Simulation summary

Calculations on N-precovered Mo(321) (10.8 N per nm²) with adsorbed Mo(CO)2 (1.11 nm² of surface per periodic cell) with r²SCAN+rVV10//rev-vdW-DF2 (remark: the same calculation in rev-vdW-DF2 missed its lab check on clean surfaces; the surface itself rearranges; the layer rearranges into a higher form than its reference, and a lower one may exist; the layer has a lower arrangement that the search missed; the search may have missed a lower arrangement of the layer; the clean surface was searched harder than the layer) yield a shift in adsorption energy vs. the clean surface (positive if weaker) of 1.36 eV.
With optB88-vdW//rev-vdW-DF2, we obtain for Ir(cod)Cp adsorbed on Ir(111) precovered with 1.2 (Cp) per nm² (1.61 nm² cell, cod: 1,5-cyclooctadiene) (remark: the same calculation in rev-vdW-DF2 missed its lab check on clean surfaces; it binds differently on the clean surface) a shift in adsorption energy vs. the clean surface (positive if weaker) of 0.03 eV.